Calculated properties

## Rh2AlIn (P-3m1)
DFT (r2SCAN) results
heat of formation: -0.79 eV atom⁻¹

## SnCdCu$_{2}$SeTe$_{3}$ (Ama2)
DFT (PBEsol) results
heat of formation: -0.20 eV atom⁻¹

## Hf5Se4 (I4/m)
DFT (PBEsol) results
heat of formation: -1.03 eV atom⁻¹

## Pb2TcO4 (I4/mmm)
MACE-MPA-0 (machine-learned potential) results
heat of formation: -1.28 eV atom⁻¹

## SnZr$_{2}$La (Cmcm)
hybrid DFT (HSE06) results
heat of formation: -0.54 eV atom⁻¹

## CoRh$_{7}$ (Fm$\bar{3}$m)
PET-OMat-S (machine-learned potential) results
remark: not the ground state
heat of formation: 0.03 eV atom⁻¹

## AlCu$_{2}$Ba (R$\bar{3}$m)
vdW-DF3-opt2 results
heat of formation: -0.23 eV atom⁻¹

## Al$_{12}$Ni$_{3}$CuNb$_{8}$ (R$\bar{3}$m)
hybrid DFT (HSE06) results
remark: doubtful: it includes the strain energy of another functional's geometry
heat of formation: -0.56 eV atom⁻¹

## Ni$_{2}$PdCo$_{3}$Fe$_{6}$ (P4/mmm)
SevenNet-0 (machine-learned potential) results
heat of formation: -0.03 eV atom⁻¹

## AgZrGe (P4/nmm)
MACE-MPA-0 (machine-learned potential) results
heat of formation: -0.49 eV atom⁻¹

## Al$_{6}$Ta$_{5}$ (Cmmm)
PET-MAD-S 1.6 (machine-learned potential) results
heat of formation: -0.27 eV atom⁻¹

## CdZn$_{5}$GeO$_{8}$ (Immm)
PBEsol+D3(BJ) results
heat of formation: -1.52 eV atom⁻¹

## Hg3Zn5S5Se3 (P3m1)
DFT (r2SCAN) results
heat of formation: -0.62 eV atom⁻¹

## Cu$_{2}$BeGeSe$_{4}$ (I$\bar{4}$2m)
DFT-LDA results
remark: doubtful: it includes the strain energy of another functional's geometry
heat of formation: -0.34 eV atom⁻¹

## Sr5Bi2OSe (P4/mmm)
WC results
heat of formation: -1.74 eV atom⁻¹

## V$_{5}$Zr$_{4}$ (I4/mmm)
DFT (PBEsol) results
heat of formation: 0.15 eV atom⁻¹

## TiWNbC3 (P3m1)
RPA@r2SCAN results
heat of formation: -0.51 eV atom⁻¹

## Ba3Mn2O3S4 (P63)
DFT (PBEsol) results
heat of formation: -1.83 eV atom⁻¹

## NiOsZr$_{6}$ (I4/mmm)
DFT (PBEsol) results
heat of formation: -0.24 eV atom⁻¹

## GaIn$_{2}$Mg$_{3}$Ba$_{3}$ (P$\bar{6}$2m)
SOGGA results
heat of formation: -0.27 eV atom⁻¹

## PbHg$_{2}$SiP$_{4}$ (I$\bar{4}$)
MS2 results
remark: doubtful: it includes the strain energy of another functional's geometry
heat of formation: 0.12 eV atom⁻¹

## V$_{2}$CS (P6$_{3}$/mmc)
RPA@r2SCAN results
heat of formation: -0.85 eV atom⁻¹

## C8H24N6NiO4 (P-1)
hybrid DFT (HSE06) results
remark: doubtful: it includes the strain energy of another functional's geometry
heat of formation: -0.27 eV atom⁻¹

## AuNb (P4/mmm)
AM05 results
heat of formation: -0.15 eV atom⁻¹